Calculated properties

Task: estimate the DFT-PBEsol result for Ru-for-Cu substitution at the Al-terminated θ-CuAl2(001)‖TiN(001) coincidence interface (interfacial solute density of one atom per 0.72 nm², 1:4 surface cells in coincidence at 0°, TiN side strained by 0.3% and 0.3%) (remark: the same calculation in r2SCAN missed its lab check; an idealized interface, with no sites tried inside the TiN).
Answer: Rice-Wang change in cleavage work per impurity atom (negative when embrittling), impurity left on the TiN side of the cleaved interface 5.99 eV

Task: estimate the RPBE//rev-vdW-DF2 result for Si3H8 on iPr-amd-precovered Co/Si-terminated CoSi(100) (1.3 iPr-amd/nm²) (1.56 nm² cell, iPr-amd: N,N'-diisopropylacetamidinate) (remark: the same calculation in rev-vdW-DF2 missed its lab check on clean surfaces; an adsorbate has partly split; an adsorbed state may be short-lived; it may split as it lands).
Answer: surface binding energy of the adsorbate, Eb (negative if bound) -1.08 eV

Q: What does rev-vdW-DF2 give for an ordered monolayer of the thiol C8H18S (R-SH → RS* + ½ H2, R = octyl) on clean θ-TaN(0001) slab terminated in Ta (areal density 5.38 nm⁻², 2-molecule supercell) (remark: not checked against measurements)?
A: The WF of the uncoated surface is 5.29 eV.

Q: What does RPBE + harmonic transition-state theory on rescaled r2SCAN geometries and vibrations give for B migration by the interstitial mechanism in Hf (space group P63/mmc) (in the slowest direction, along [001]) (remark: the same calculation in r2SCAN missed its lab check on diffusivities)?
A: The log₁₀[D(100 °C)/(m² s⁻¹)] is -34.4, the log₁₀[D(400 °C)/(m² s⁻¹)] is -21.6, the log₁₀[D(800 °C)/(m² s⁻¹)] is -15.7, the activation energy for diffusion from the Arrhenius slope at 400 °C is 2.12 eV and the log10 of the diffusion pre-exponential factor D0 (m²/s) at 400 °C is -5.7.

Q: What does r2SCAN on HSE06 geometries give for the S_N–Fe_Ga pair in wurtzite gallium(III) nitride (space group P6_3mc) (charge +1, spin 5/2, about C3v symmetry, nucleus: Ga with 4 N at 1.94 to 1.98 Å, 4.77 Å from the atom with the most spin)?
A: The CQ(⁶⁹Ga) is 8.12 MHz and the ∫(ρ↑ − ρ↓) dV over the atom's Voronoi cell is 0.005 electrons.

Q: What does LAK ΔSCF on r2SCAN geometries give for a Zn atom (with a share of the trapped electrons; neighbours O at 1.98, 1.99 and 2.14 Å; nearest metal Ga at 2.44 Å; 3.31 Å from the defect) at interstitial H (charge -1; as a hydroxyl; nearest metals Ga at 2.4 Å, Zn at 2.7 Å, Ga at 2.7 Å, Ga at 3.0 Å and Zn at 3.1 Å) in amorphous ternary oxide containing gallium and zinc in a mole ratio of 2 to 1 (remark: not checked against measurements; a learned potential made the glass; metals trap two of the electrons; without the cell's charged background, about 0.2 eV higher per unit of positive charge)?
A: The Zn 2p core-level binding energy shift relative to the Zn average in the defect-free film is -0.17 eV.

Q: What does DFT-HSE06 give for the H_i–C_N pair in beta-silicon nitride (space group P6_3/m) (3-fold Si-coordinated N site, mean distance 1.74 Å, total magnetic moment 1 μB for q = -1 and 0 μB for q = -2, metastable configuration for q = -1) (remark: one charge is never the lowest (negative U); the pair isn't bound at some charges; such energies were too low in their lab check)?
A: The Franck-Condon photoionization energy for electron release from charge -2 is 4.02 eV and the vertical photoluminescence energy for hole capture at charge -2 is 1.75 eV.

Task: estimate the LC-ωPBE-D3(BJ)/SMD//B3LYP-D4 with no outer waters and a literature proton hydration energy result for H⁺ dissociation from aqueous [Sr(C6H5O7)(H2O)5]⁻ to form [Sr(C6H5O7)(OH)(H2O)4]²⁻ (ligand, in any protonation state: citrate) (remark: the same calculation in ωB97M-V/SMD missed its lab check; the method's mean absolute error on like measurements is 4.1 log units).
Answer: pKa (25 °C) 20.7

Task: estimate the DFT-PBEsol result for P in fcc Cu (at the Σ7 (321)[-111] STGB) (1.05 at/nm² of solute) (remark: the same calculation in r2SCAN missed its lab check).
Answer: energy change on moving the solute from its most stable bulk Cu site to the most stable segregation site (negative if bound) -0.85 eV

Q: What does HSE06 on r2SCAN+rVV10 geometries give for layered hexagonal (held flat) Al0.67Sc0.33N with Ca on 2.08% of the cation sites and Si on 2.08% of the cation sites (stress-free, one quasi-random Al30Sc16SiCaN48 cell) (remark: not checked against measurements)?
A: The VBM position with the wurtzite VBM as zero, anion-aligned is 1.22 eV and the conduction band minimum relative to that of the wurtzite phase, anion-aligned is -0.65 eV.

Task: estimate the r2SCAN+rVV10 result for the etch step (*O)2(*S)SiF + H(g) → (*O)2SiHF + *S• (H• breaking the Si-S back bond, from the Si side; S in place of one of the site's O neighbours) on α-cristobalite SiO2(101) at a single-silanol coverage of 4.9 groups/nm² (1.63 nm² supercell).
Answer: calculated Eg of the thin slab before reaction, surface states included 5.67 eV, calculated gap between the highest occupied and lowest unoccupied levels of the thin slab at the TS, including surface states 1.82 eV and calculated band gap of the thin slab with adsorbed products, including surface states 1.71 eV

Task: estimate the ωB97M-V//ωB97X-D3(BJ) result for the gas-phase protolysis Cu(acac)2 + H2O2 → Cu(acac)(OOH) + Hacac (Hacac: acetylacetone (enol), acac: acetylacetonate) (remark: this method missed its lab check on transition metals' reaction enthalpies).
Answer: heat of reaction ΔH at 298 K 77.2 kJ mol⁻¹, Gibbs free energy of reaction at 100 °C and 1 bar 64.0 kJ mol⁻¹, Gibbs free energy of reaction at 200 °C and 1 bar 60.2 kJ mol⁻¹, Gibbs free energy of reaction at 300 °C and 1 bar 56.3 kJ mol⁻¹ and Gibbs free energy of reaction at 400 °C and 1 bar 52.4 kJ mol⁻¹

Q: What does DFT-r2SCAN give for an Al vacancy near the pseudomorphic Al0.5Ga0.5N/GaN(0001) interface (4.1 Å into the Al0.5Ga0.5N from interface 1, the Ga face, (0001), of GaN against Al0.5Ga0.5N, at a site bonded to 4 N, Fermi level at the VBM of GaN, against fcc Al) (remark: one site in one model; not checked against measurements)?
A: The E_f (q = 0) is 9.33 eV, the E_f (q = -1) is 10.26 eV, the E_f (q = -2) is 11.63 eV and the E_f (q = -3) is 13.24 eV.

Q: What does TASK on r2SCAN geometries give for N-site-doped GaN (P63mc, [Sb]/([Sb]+[N]) = 2.78%, N_Sb = 1.2×10²¹ cm⁻³) (without spin-orbit coupling, periodic arrangement of neutral dopant atoms, undoped bulk r2SCAN cell dimensions) (remark: not checked against measurements)?
A: The calculated mean energy of the Sb p level in the gap above the valence band edge is 0.88 eV, the calculated Sb p in-gap band minimum above the valence-band edge is 0.43 eV, the calculated upper edge of the Sb p gap level relative to the VBM is 1.36 eV, the Sb p gap-state occupancy is 100 % and the Sb site projection of the Sb p impurity level in the gap is 37 %.

Task: estimate the rev-vdW-DF2 result for the reaction Ni(CH2CHCH2)(Cp)* → Ni(Cp)* + CH2CHCH2* on Al/Ni-terminated NiAl(110) precovered with 10.7 H per nm² (0.94 nm² surface supercell) (remark: this method missed its lab check on clean surfaces' barriers; DFT didn't follow the whole path).
Answer: activation barrier relative to the adsorbed reactant 0.88 eV and transition-state energy relative to the gas-phase reactant 0.32 eV

Q: What does DFT-r2SCAN give for a Ga atom (bonded to 4 O; 2.49 Å from the defect) at interstitial H (charge +1; as a hydroxyl; nearest metals Ga at 2.4 Å, Ga at 2.5 Å, Ga at 2.9 Å, Ga at 3.1 Å and Zn at 3.3 Å) in amorphous Ga-Zn oxide (Ga:Zn = 5:1) (remark: not checked against measurements; a learned potential made the glass; without the cell's charged background, about 0.2 eV higher per unit of positive charge; with the core hole its sign may differ)?
A: The Ga 1s BE shift (initial state only) vs. mean Ga BE of the defect-free film is 0.35 eV and the initial-state contribution to the Ga 1s binding energy shift, referenced to the same atom with no defect present is 0.37 eV.

Q: What does optB88-vdW//rev-vdW-DF2 give for the reaction 5 Ni2Al3(s) + Ni(Me-amd)2(g) → 11 NiAl(s) + 4 AlN(s) + 7/2 C(s) + 9/2 CH4(g) (Me-amd: N,N'-dimethylacetamidinate) (remark: this method missed its lab check, putting depositions too far uphill)?
A: The electronic energy of reaction is -15.31 eV, the Gibbs free energy of reaction at 200 °C and 1 bar partial pressure of each gas is -17.34 eV, the Gibbs free energy of reaction at 300 °C and 1 bar partial pressure of each gas is -17.68 eV and the Gibbs free energy of reaction at 400 °C and 1 bar partial pressure of each gas is -18.01 eV.

Q: What does r2SCAN ΔSCF on r2SCAN+rVV10 geometries give for a C atom (bonded to 3 H and C; one of 2 alike) of intact adsorbed SiMe3(NEt2) on uncovered (110) face of tungsten (at a coverage of 0.88/nm²) (remark: not checked against measurements)?
A: The initial-state part of the C 1s shift (relative to C bonded to 3 H and C in gaseous SiMe3(NEt2), after adding the adsorbate-free surface's work function) is 1.96 eV.

Task: estimate the DFT-r2SCAN result for Cl on O's site in Cu2O (space group Pn-3m) (net spin 1 μB at charge 0 and 0 μB at charge -1, in a metastable form at charge 0) (remark: it has rearranged away from the named sites; one charge is never the lowest (negative U); from an extrapolated curve; such barriers missed their lab check, and real ones can be far lower).
Answer: classical barrier for hole capture at charge state -1 (configuration-coordinate diagram) 0.15 eV

Task: estimate the rev-vdW-DF2 result for a bilayer of H-WSeTe (Te-W-Se from the bottom) on H-WSeTe (Se-W-Te from the bottom) sliding from AbA BcB to AbA CaC stacking (sites lettered from the bottom, anions in capitals) (remark: not checked against measurements; sensitive to the choice of valence shells).
Answer: binding energy per area between adjacent layers 22.30 meV/Å², sliding energy barrier 17.16 meV per unit cell, interlayer slip barrier per unit interface area 1.700 meV/Å² and interlayer shear strength 436 MPa

Task: estimate the ωB97M-V//ωB97X-D3(BJ) result for the reaction of Ru(cymene)(chd) with CH3 in the gas phase to form Ru(cyclo[C(CH(CH3)2)CHCHC(CH2)CHCH])(chd) + CH4 (chd: 1,3-cyclohexadiene, cymene: p-cymene).
Answer: transmission coefficient κ (Eckart tunneling, highest TS, 100 °C) 11, transmission coefficient κ (Eckart tunneling, highest TS, 200 °C) 4.1, transmission coefficient κ (Eckart tunneling, highest TS, 300 °C) 2.5 and transmission coefficient κ (Eckart tunneling, highest TS, 400 °C) 1.9

Q: What does RPBE//rev-vdW-DF2 give for the reaction P(CH3)3* → P(CH3)2* + CH3* on Al/Cu-terminated θ-CuAl2(101)?
A: The activation barrier relative to the adsorbed reactant is 2.01 eV and the transition-state energy relative to the gas-phase reactant is 1.54 eV.

Task: estimate the DFT-r2SCAN result for Fe migration by the interstitial mechanism in TaB2 (space group P6/mmm).
Answer: Bader charge on Fe at the saddle point -0.34 e, magnetic moment of Fe at the transition state 0 μ_B, saddle-point relaxation volume 17.7 Å3, shortest Fe–B separation in the transition-state geometry 1.94 Å and shortest Fe–Ta separation in the transition-state geometry 2.00 Å

Task: estimate the r2SCAN+rVV10 result for the reaction Si-CH3 + HBr → Si-Br + CH4 of one molecule with one Si-CH3 bond in hydrogenated amorphous silicon carbide (a-SiC:H, 42 at.% H, Si40C44H60 cell) (at one 1.88 Å bond picked for a low transition state, with the attacked Si bonded to 4 C, and the leaving C to 3 H and 1 Si at angles of 106°, 108° and 120° to the bond, in the product) (remark: the glass is a bond-switching model).
Answer: d(Si–Br) between the attacked atom and the Br from the molecule 2.28 Å

Task: estimate the r2SCAN+rVV10 with HSE06 band edges result for the Ag_Mo defect in 3R-molybdenum(IV) sulfide (remark: less sure for a partly filled d or f shell; a charge may not be stable).
Answer: transition level ε(+/0) measured from the VBM 0.01 eV and transition level ε(+/0) measured down from the CBM 1.41 eV

Task: estimate the HSE06 ΔSCF on r2SCAN+rVV10 geometries result for a surface N atom (bonded to 2 H, and to O of the adsorbate; donating an H bond to O; 0.7 Å above the adsorbate-free surface's top heavy atom) beside reacted O3 (split into O2 (on Si) and H2NO (with NH2 from the slab, with no bond to the surface)) on amorphous Si2N2O with 1.7 NH2, 3.4 OH and 3.4 NH per nm² (coverage 0.85 per nm²) (remark: its lab check passed, but had no case like this; one small patch, and a learned potential made the glass; the surface is metastable, as it has a lower form; other products may be lower; less sure, as electrons probably drifted into a level that the hole pulls down).
Answer: N 1s core-level binding energy (CLBE, from the surface's pre-adsorption vacuum level, aligned to one measured peak) 406.60 eV and nitrogen 1s core-electron binding energy shift (ΔCEBE) from the same level in the substrate 4.33 eV

Q: What does DFT-r2SCAN give for an In atom (bonded to 4 O at 2.06 to 2.11 Å) in amorphous ternary oxide containing indium and zinc in a mole ratio of 1 to 1 (non-defective cell, melt-quench realization 6) (remark: such values missed their lab check, which had only other elements; a learned potential made the glass)?
A: The ¹¹⁵In quadrupole coupling C_Q (eQV_zz/h) is 355 MHz and the electric-field-gradient (EFG) asymmetry η is 0.23.

Q: What does r2SCAN+rVV10 on rescaled r2SCAN geometries give for the C_i defect in RhSi (rhodium silicide) (space group Pnma) (most stable site, C taken from diamond) (remark: not checked against measurements)?
A: The solution energy E_sol excluding zero-point energy is 3.28 eV.

Q: What does PBEsol on HSE06 geometries give for the N_O–Mg_In pair in bixbyite indium sesquioxide (space group Ia-3) (charge +1, spin 1/2, on the In site with 6 O at a mean 2.19 Å, about C1 symmetry, nucleus: N with 1 O at 1.37 Å, 2 In at 2.27 to 2.29 Å and 1 Mg at 2.34 Å, part of the defect and with the most spin)?
A: The isotropic ¹⁴N hfcc is 19.0 MHz, the nitrogen-14 anisotropic hyperfine parameter (A∥ − a)/2 is 30.7 MHz, the quadrupolar coupling constant CQ for nitrogen-14 is -5.07 MHz and the ∫(ρ↑ − ρ↓) dV over the atom's Voronoi cell is 0.613 electrons.

Q: What does HISS give for the H_i–Si_C pair in C (carbon) (space group Fd-3m) (M_tot = 0 μ_B at q = +1, M_tot = 1 μ_B at q = 0, metastable state at q = +1) (remark: the pair isn't bound at some charges; such values missed their lab check)?
A: The photon energy of vertical emission on electron capture at charge +1, if radiative is 1.29 eV, the Franck-Condon photoionization energy for electron release from charge 0 is 4.52 eV, the vertical photoluminescence energy for hole capture at charge 0 is 1.50 eV and the vertical optical transition energy for hole ionization at q = +1 is 4.73 eV.

Q: What does PBE0-D4//rev-vdW-DF2 give for solid Zr(iPr-amd)2Cl2 (crystal of discrete molecules packed in P21/c, 8 f.u. in the primitive cell) (remark: the same calculation in rev-vdW-DF2 missed its lab check on differences between like compounds)?
A: The ΔE_sub (static, no vibrations) is 115.1 kJ mol⁻¹, the approximate solid-to-gas enthalpy change at 298 K (static energy change − 2RT) is 110.1 kJ mol⁻¹ and the D4 contribution to ΔE_sub (static) is 126.6 kJ mol⁻¹.

Q: What does HISS give for an extra carbon atom in an interstitial position near the SiO2/SiC(1-100) boundary (4H polytype) (defect bonded to 1 O and 1 Si at q = +2 and to 1 O and 2 Si at q = -2, located in amorphous SiO2 5.1 Å from interface 2) (remark: one site in one model; includes a wider rearrangement of the stack; the defect moves or rebonds away from this site; not converged with the cell's size; the same calculation in HSE06 missed its lab check)?
A: The effective correlation energy U for defect charge q = +1 is 0.42 eV.